compound	symmetry	system	functional	remark	result
MgCuO2	P-6m2	-	PBE	-	density of states within about 0.2 eV of the Fermi energy 0.451 states/eV per atom; mean Fermi speed 2.911 10⁵ m/s; DOS spin polarization near EF 9.82 %
ZrIn	Pm-3m	-	AM05	-	density of states within about 0.2 eV of the Fermi energy 1.293 states/eV per atom; mean Fermi speed 3.197 10⁵ m/s
Au2Ga2SeTe3	Pmm2	at 4.5 GPa	PBE+D3(BJ)	doubtful	density of states within about 0.2 eV of the Fermi energy 0.385 states/eV per atom
EuZnTe2	R-3m	-	LDA (VWN)	doubtful	density of states within about 0.2 eV of the Fermi energy 0.813 states/eV per atom; DOS spin polarization near EF 85.46 %
delta-WN	P-6m2	-	PBEsol	-	density of states within about 0.2 eV of the Fermi energy 0.491 states/eV per atom; mean Fermi speed 7.332 10⁵ m/s
TaWN2	P3m1	-	PBE	-	density of states within about 0.2 eV of the Fermi energy 0.772 states/eV per atom; mean Fermi speed 2.732 10⁵ m/s
Cs2CuBiCl6	P4/mmm	-	revPBE+D3(BJ)	doubtful	density of states within about 0.2 eV of the Fermi energy 0.173 states/eV per atom
TiWO5	Amm2	+3.6% biaxial strain in the (001) plane	PBE	doubtful: the average over energy may be far from the value at the Fermi level itself, and can even change the other way	density of states within about 0.2 eV of the Fermi energy 0.087 states/eV per atom